Calculated properties

(110) ErTl surface (space group No. 221), 5.3 Å film by r²SCAN -> calculated band-gap energy 0.00 eV
CaMg14Hf (space group P-6m2), neutral Mg vacancy (next to 2 Hf and 10 Mg), 32-atom cell by HSE -> electronic DOS in a window of about ±0.4 eV centered on the Fermi energy 0.470 states/eV per atom